Computed values

Within rev-vdW-DF2//r²SCAN+rVV10, EtOH adsorbed on bare tetragonal SrTiO3(001), SrO-ended (coverage 0.83 per nm², reacted: split into C2H5O (on Sr) and H (on O), 1 O-H bond opened) (remark: not checked against measurements; the real surface's reconstruction is left out) is found to have an adsorption energy with surface reaction, referenced to the gas-phase molecule (exothermic negative) of -1.46 eV.
A Ga atom (bonded to 4 O; to 5 O without the defect; 3.40 Å from the defect) at an O vacancy (charge +2; the missing O was bonded to 1 In and 2 Ga; nearest metals In at 1.9 Å, Ga at 2.0 Å, Ga at 2.6 Å, Ga at 2.7 Å and In at 3.3 Å) in a-In-Ga-O (cation ratio In:Ga = 1:5) was studied in LAK on r²SCAN geometries (remark: such values missed their lab check; a learned potential made the glass; includes a lasting rearrangement of the glass), where its ⁷¹Ga C_Q equals -19.2 MHz.
Within GGA-PBEsol, the band of the rock of CH3 bonded to Si (mixed with the antisymmetric Si-C stretch of CH3 bonded to Si; the 3rd highest in wavenumber of 3 such; 2 modes per cell) at the reacting site before the step O-SiMe3* + MoO2Cl2 → O-MoO2Cl* + SiMe3Cl (earlier: SiMe3(NMe2) binds at O-H and loses NMe2 as HNMe2) on α-cristobalite SiO2(101) with 4.9 single silanols per nm² (1.6 nm² cell) (remark: such values missed their lab check in r2SCAN+rVV10; less sure, as it couples to atoms that were held) is found to have an intensity-weighted band centre (harmonic) of 641 cm-1.
Mercury at the tin position in rutile stannic oxide (in its lowest form at each charge) was studied in r²SCAN (remark: the supercell may bias an open shell's anisotropy; not checked against measurements), where its lowest principal value of the elastic dipole tensor for q = -1, EF = E_VBM (positive = expansive) equals 8.2 eV, its middle eigenvalue of the elastic dipole tensor, charge state -1, EF at the valence band maximum (positive for lattice expansion) equals 8.2 eV and its largest eigenvalue of the defect force-dipole tensor at charge -1, with the Fermi level at the valence band edge (positive when the defect expands the lattice) equals 16.4 eV.
Within ωB97M-V/SMD//B3LYP-D4 with no outer waters, the aqueous equilibrium [Ce(H2O)8]³⁺ + C6H6NO6³⁻ ⇌ [Ce(C6H6NO6)(H2O)5] + 3 H2O (ligand, in any protonation state: nitrilotriacetate) (remark: this method missed its lab check; the method's mean absolute error on like measurements is 9.3 log units) is found to have a log stability constant (log₁₀ K) at 25 °C of 29.3 and a standard-state reaction Gibbs free energy (25 °C) of -167.4 kJ/mol.
Within ωB97M-V/SMD//B3LYP-D4, the cleavage of the Si-N bond in Si(OH)3-NH2 (Si3N4 cluster model) by aqueous F⁻ in the presence of NH4⁺ (3 further explicit waters, etchant at 1 mol/L, its parts already together, a second alternative to the lowest path found, associative path) (remark: this method missed its lab check; ωB97M-V's Si-N barriers are far below those from measured etch rates) is found to have a Gibbs free energy of activation ΔG‡ at 25 °C for the greatest climb from the reactants or any previously reached minimum of 41.6 kJ/mol.
A Zn atom (bonded to 4 O; 2.21 Å from the defect) at an O vacancy (charge +2; the missing O was bonded to 2 Ga and 2 Zn; nearest metals Ga at 2.1 Å, Zn at 2.2 Å, Ga at 2.4 Å, Ga at 3.5 Å and Zn at 3.5 Å) in amorphous Ga-Zn oxide (Ga:Zn = 2:1) was studied in r²SCAN (remark: such values missed their lab check; a learned potential made the glass; includes a lasting rearrangement of the glass), where its ⁶⁷Zn NQCC (C_Q) equals 29.6 MHz and its ηQ equals 0.10.
Within r²SCAN+rVV10//rev-vdW-DF2, SiH3 adsorbed on Co/Si-terminated CoSi(100) precovered with 0.6 iPr-dad per nm² (1.56 nm² cell, iPr-dad: 1,4-diisopropyl-1,4-diazabutadiene) (remark: the same calculation in rev-vdW-DF2 missed its lab check on clean surfaces; the energy of spin polarization is rev-vdW-DF2's; the slab's lower magnetic state isn't used; the clean surface's cell may differ in width) is found to have a shift in adsorption energy vs. the clean surface (positive if weaker) of -0.18 eV.
a freestanding (001)-oriented rutile TiO2 (P42/mnm) film 10 cation layers thick (2×2 cell, with 2 × (O replaced by 2 Cl) on each face per 84 Å² cell) was studied in r²SCAN+rVV10 (remark: the same calculation in HSE06 missed its lab check; the k-mesh can miss a band edge), where its ionisation energy I from bulk Ev (mean of top and bottom faces) equals 8.12 eV.
Within PBEsol ΔSCF on r²SCAN+rVV10 geometries, an O atom (bonded to 3 Ta of the surface) of reacted NO (split into N (on Ta) and O (on Ta)) on bare Ta(110) (coverage 0.81 per nm²) (remark: not checked against measurements; other products may be lower) is found to have a XPS chemical shift of O 1s vs. O bonded to 2 H in H2O(g) (adsorbate-free surface work function added) of -4.22 eV.
Within r²SCAN+rVV10, the band of the bend of OH bonded to Al (mixed with the antisymmetric Al-O stretch of OH bonded to three Al; the lower in wavenumber of 2 such; one mode per cell) on amorphous Al2O3 with 7.2 OH per nm² (1.1 nm² cell) (remark: not checked against measurements; one small patch, and a learned potential made the glass; less sure, as it couples to atoms that were held) is found to have an infrared intensity I⊥ (per cell, field perpendicular to the surface plane) of 46 km/mol.
A pair made of lithium at the zinc position and lithium at the zinc position in zincblende zinc(II) selenide (charge 0, Cs symmetry, local vibrational mode: the 4th highest of 4, mainly a stretch of Se-Li) was studied in r²SCAN, where its fraction of the mode's kinetic energy on the defect Li atom that is farther from its nearest Se equals 0.94, its fractional contribution to the mode kinetic energy from a Se neighbour 2.45 Å away from the Li of the defect equals 0.04 and its misalignment angle of the Li motion relative to ⟨111⟩, defect Li with the longer Li–Se nearest-neighbour distance equals 23 degrees.
the gas-phase reaction Zn(C2H5)2 → Zn(C2H5) + C2H5 was studied in a collision-limit estimate on CCSD(T)//PBE0-D3(BJ) with Lindemann falloff (remark: not checked against measurements), where its log10 of the upper limit to the rate constant in s⁻¹ at 300 °C in 100 Pa of N2 equals -7.0.
Within ωB97M-V/SMD//B3LYP-D4, the aqueous cleavage of the Ge-Si bond of Ge(OH)2-Si on an edge of a ten-atom cage cut from silicon and capped with H, as on a (100) face, with Si elsewhere (a cluster model of SiGe) by HF2⁻ (3 further explicit waters, etchant at 1 mol/L, associative path) (remark: this method missed its lab check; ωB97M-V's barriers for Ge and SiGe are far above those from measured etch rates) is found to have a gas-phase electronic contribution to the activation free energy at 25 °C of -39.7 kJ/mol, a continuum solvation component of the Gibbs free energy barrier at 25 °C of 113.2 kJ/mol, a ZPE contribution to ΔG‡ at 25 °C of -9.7 kJ/mol, a ΔH‡_thermal (25 °C, excl. ZPE) of -2.0 kJ/mol and a ΔG‡ − ΔH‡ at 25 °C (entropic term, −TΔS‡) of 60.6 kJ/mol.
Within r²SCAN, Zr-doped layered hexagonal AlN with charge-compensating cation vacancies (Zr on 6.25%, vacancies on 2.08% of cation sites), layers held flat (clamped to the wurtzite phase's (0001) plane at +3% biaxial strain, one quasi-random Al44Zr3N48 cell) (remark: not checked against measurements) is found to have a lattice parameter a of 3.247 Å and a unit-cell edge c of 4.296 Å.
Within LAK on r²SCAN geometries, an O atom (bonded to 1 Ga and 2 Zn; to 1 Ga and 3 Zn without the defect; 3.07 Å from the defect) at an O vacancy (charge +2; the missing O was bonded to 1 Ga and 3 Zn; nearest metals Ga at 2.2 Å, Zn at 2.7 Å, Zn at 2.8 Å, Zn at 2.8 Å and Zn at 3.1 Å) in a-Ga-Zn-O (cation ratio Ga:Zn = 1:1) (remark: such values missed their lab check; a learned potential made the glass; includes a lasting rearrangement of the glass) is found to have a ¹⁷O quadrupole coupling C_Q (eQV_zz/h) of 3.81 MHz.
gaseous TiCl3(dmp) (name: trichloro(3-dimethylaminopropyl)titanium) was studied in r²SCAN-D4//ωB97X-D3(BJ) (remark: not checked against measurements; the ion is at best metastable), where its adiabatic ionisation potential (AIP) equals 7.78 eV.
Within HSE06 on r²SCAN geometries, an O atom (bonded to 1 In, 1 Ga and 1 Zn; 2.47 Å from the defect) at an O vacancy holding two H (charge 0; as two H on metals; the missing O was bonded to 2 Ga and 1 Zn; nearest metals Zn at 1.7 Å, Ga at 1.9 Å, Ga at 2.1 Å, Ga at 3.1 Å and Zn at 3.3 Å) in amorphous mixed oxide of indium, gallium and zinc in the atomic proportions 1:2:1 (remark: such values missed their lab check; a learned potential made the glass) is found to have a ¹⁷O quadrupole coupling C_Q (eQV_zz/h) of 5.69 MHz.
the aqueous cleavage of the Si-O bond of SiF3-OSi(OSiH3)3 (a cluster model of SiO2) by water (helped by H3PO4) (3 further explicit waters, etchant at 1 mol/L, associative path) was studied in PBE0-D3(BJ)/SMD//B3LYP-D4 (remark: this method missed its lab check; a structure keeps a stray imaginary mode), where its Gibbs energy of the third reaction intermediate (adduct) minus the summed Gibbs energies of the individual reactants at 25 °C equals 30.1 kJ/mol.
Within r²SCAN molecular dynamics, the recoil ejection of Ga from the surface of pristine In0.5Ga0.5As(110) (kick along the outward normal to the Ga atom, which has 3 Ga-As bonds to the surface and lies 0.84 Å below the highest atom, 1.46 nm² cell at 0 K, one trajectory after a recoil of 6.373 eV) is found to have a Ga kinetic energy perpendicular to the surface at 113.87 fs of 1.83 eV, a Ga kinetic energy perpendicular to the surface at 139.46 fs of 1.33 eV, a Ga kinetic energy perpendicular to the surface at 169.72 fs of 0.94 eV and a Ga kinetic energy perpendicular to the surface at 198.54 fs of 0.77 eV.
Within PBEsol on r²SCAN geometries, vacancy-mediated migration of beryllium in nickel monoaluminide (Pm-3m, #221) (on Ni's site, paired with a vacancy of Ni, rich limits set by the pure elements or spontaneous vacancies, ignoring other compounds) (remark: the same calculation in r2SCAN missed its lab check; an upper bound; diffusion in real samples may be far faster) is found to have a Ni-rich activation energy for diffusion via equilibrium vacancies of 3.53 eV and an Al-rich activation energy for diffusion via equilibrium vacancies of 2.41 eV.
Within RPBE, NH2 adsorbed on the bare (111) facet of Ag (coverage 0.87 per nm², intact) (remark: the same calculation in r2SCAN+rVV10 missed its lab check) is found to have a ΔE_ads (negative means binding) of -1.43 eV.
Within ωB97M-V/SMD//B3LYP-D4, Si-H oxidation in SiH2(SiH3)-H by H2O2 with F⁻ in water (Si cluster model) (3 further explicit waters, etchant at 1 mol/L, its parts already together, multistep oxidation) (remark: this method missed its lab check) is found to have a gas-phase electronic contribution to the activation free energy at 25 °C of 64.9 kJ/mol, a continuum solvation component of the Gibbs free energy barrier at 25 °C of 26.0 kJ/mol, a ZPE contribution to ΔG‡ at 25 °C of -4.8 kJ/mol, a ΔH‡_thermal (25 °C, excl. ZPE) of 3.7 kJ/mol and a ΔG‡ − ΔH‡ at 25 °C (entropic term, −TΔS‡) of 36.7 kJ/mol.
Within r²SCAN+rVV10//rev-vdW-DF2, AlBr3* on Al-terminated D0₂₃ (tI16) ZrAl3(110) (remark: the same calculation in rev-vdW-DF2 missed its lab check on binding energies) is found to have a Gibbs adsorption energy within the harmonic approximation at 200 °C and 10 Pa of -1.17 eV, a Gibbs adsorption energy within the harmonic approximation at 300 °C and 10 Pa of -0.92 eV and a Gibbs adsorption energy within the harmonic approximation at 400 °C and 10 Pa of -0.67 eV.